r²SCAN gives Lu2Au (space group Pnma) a N(EF) including spin-orbit coupling of 0.47 per eV per atom.
r²SCAN predicts that ZrPt5Al (space group P4/mmm) has a N(EF) including spin-orbit coupling of 0.31 per eV per atom and a cohesion energy calculated with SO coupling of 5.96 eV/atom.
r2SCAN+rVV10 gives LaPtTe (space group C2/m) a N(EF) including spin-orbit coupling of 0.04 per eV per atom.
r²SCAN gives TaAgAu2 (space group P4/mmm) a N(EF) including spin-orbit coupling of 0.55 per eV per atom.
r²SCAN gives MgPt6Al (space group P4/mmm) a N(EF) including spin-orbit coupling of 0.74 per eV per atom and a cohesion energy calculated with SO coupling of 5.17 eV/atom.
r²SCAN gives La6CoIr2Au (space group R3) a N(EF) including spin-orbit coupling of 0.75 per eV per atom.
r2SCAN+rVV10 predicts that InSn2Te3 (space group Immm) has a N(EF) including spin-orbit coupling of 0.38 per eV per atom.
r2SCAN+rVV10 gives SrPt2Bi2 (space group P4/nmm) a N(EF) including spin-orbit coupling of 0.51 per eV per atom.
r²SCAN predicts that TaCoAu (space group Cmcm) has a N(EF) including spin-orbit coupling of 0.38 per eV per atom.
r²SCAN gives Ir3PdSi4 (space group Pm) a N(EF) including spin-orbit coupling of 0.20 per eV per atom.
r²SCAN predicts that Sc2Pt4GaAl (space group P-3m1) has a N(EF) including spin-orbit coupling of 0.56 per eV per atom.
r²SCAN gives ScZrAu2 (space group P4/mmm) a N(EF) including spin-orbit coupling of 0.64 per eV per atom.
r2SCAN+rVV10 gives CuSnOS (space group P4/nmm) a N(EF) including spin-orbit coupling of 0.35 per eV per atom.
r²SCAN gives Hf6ZnGa (space group P4/mmm) a N(EF) including spin-orbit coupling of 0.87 per eV per atom.
r²SCAN predicts that R1 phase of Au3Zn has a N(EF) including spin-orbit coupling of 0.21 per eV per atom.
r2SCAN+rVV10 gives La6AuTe2 (space group P-62m) a N(EF) including spin-orbit coupling of 0.88 per eV per atom.
r²SCAN gives TiNbPtAl (space group Pmmm) a N(EF) including spin-orbit coupling of 0.65 per eV per atom and a cohesion energy calculated with SO coupling of 5.62 eV/atom.
r2SCAN+rVV10 gives Ag2ICl6 (space group C2/c) a N(EF) including spin-orbit coupling of 0.36 per eV per atom.
r2SCAN+rVV10 predicts that CrSn4Se8 (space group R-3m) has a N(EF) including spin-orbit coupling of 0.29 per eV per atom.
r²SCAN gives Mg4PdAu3 (space group R-3m) a N(EF) including spin-orbit coupling of 0.24 per eV per atom.
r²SCAN gives CaPt2AlSn (space group P4/nmm) a N(EF) including spin-orbit coupling of 0.53 per eV per atom.
r²SCAN predicts that HfCoPt2 (space group P4/mmm) has a N(EF) including spin-orbit coupling of 0.22 per eV per atom and a cohesion energy calculated with SO coupling of 6.09 eV/atom.
r²SCAN gives TiV5Pt2 (space group P-4m2) a N(EF) including spin-orbit coupling of 0.88 per eV per atom and a cohesion energy calculated with SO coupling of 5.30 eV/atom.
r2SCAN+rVV10 predicts that La2CoZnSb (space group P4/mmm) has a N(EF) including spin-orbit coupling of 0.32 per eV per atom.